Computed values

Q: What does DFT (r2SCAN) give for GeHPaPd (P3m1, trigonal)?
A: The electron effective mass is 5.20 m_e.

Q: What does r2SCAN+rVV10 give for Cs4Sb2Zn (R-3m, rhombohedral)?
A: The electron effective mass is 0.31 m_e.

Task: estimate the r2SCAN+rVV10 result for BaCl8Ga2 (P2/c, monoclinic).
Answer: electron effective mass 0.66 m_e

Task: estimate the r2SCAN+U+rVV10 result for Li2PbMoCl8 (P-1).
Answer: electron effective mass 5.70 m_e

Task: estimate the DFT (r2SCAN) result for AgHfRbS3 (P2_1/m, monoclinic).
Answer: electron effective mass 0.90 m_e

Task: estimate the DFT (r2SCAN) result for GaMoO6Rh (P4_2nm, tetragonal).
Answer: electron effective mass 1.40 m_e

Task: estimate the r2SCAN+rVV10 result for C11H15N5S (P-1, triclinic).
Answer: electron effective mass 3.10 m_e

Q: What does r2SCAN+rVV10 give for NpHICl (R3m)?
A: The electron effective mass is 17.00 m_e.

Task: estimate the DFT (r2SCAN) result for Li2HgO2 (I4/mmm).
Answer: electron effective mass 0.46 m_e

Task: estimate the r2SCAN+rVV10 result for C12H7CuN6O2 (P2_1, monoclinic).
Answer: electron effective mass 11.00 m_e

Task: estimate the r2SCAN+rVV10 result for UH12C8O6 (P-1, triclinic).
Answer: electron effective mass 46.00 m_e

Q: What does r2SCAN+U give for KNiAsO4·H2O (Pmn2_1, orthorhombic)?
A: The electron effective mass is 0.48 m_e.

Task: estimate the r2SCAN+rVV10 result for Na2H2P2O6·6H2O (C2/c, monoclinic).
Answer: electron effective mass 0.81 m_e

Task: estimate the DFT (r2SCAN) result for RaCoCm2S5 (I4/mcm).
Answer: electron effective mass 1.10 m_e

Task: estimate the r2SCAN+rVV10 result for CuGa2LiTe4 (I-4, tetragonal).
Answer: electron effective mass 0.26 m_e

Task: estimate the DFT (r2SCAN) result for Ag2AlF6Tl (R-3, rhombohedral).
Answer: electron effective mass 0.73 m_e

Q: What does r2SCAN+rVV10 give for Mo2Te6W (P3m1, trigonal)?
A: The electron effective mass is 0.68 m_e.

Task: estimate the r2SCAN+rVV10 result for Sb2Se2S (R3m).
Answer: electron effective mass 0.26 m_e

Q: What does DFT (r2SCAN) give for Ca3Ce2NpN6 (C2/m)?
A: The electron effective mass is 10.00 m_e.

Q: What does DFT (r2SCAN) give for HgLiNaO2 (P3m1, trigonal)?
A: The electron effective mass is 0.22 m_e.

Q: What does r2SCAN+rVV10 give for Rb3K3HgBr8 (R-3m)?
A: The electron effective mass is 0.77 m_e.

Q: What does DFT (r2SCAN) give for K3MnN3 (C2/m, monoclinic)?
A: The electron effective mass is 3.20 m_e.

Task: estimate the DFT (r2SCAN) result for AgFrH2 (Fd-3m, cubic).
Answer: electron effective mass 0.25 m_e

Q: What does r2SCAN+rVV10 give for C10H15N3O5 (P2_1, monoclinic)?
A: The electron effective mass is 13.00 m_e.